[r2SCAN+rVV10] trigonal K3SbO [P3m1]: calculated band gap = 1.29 eV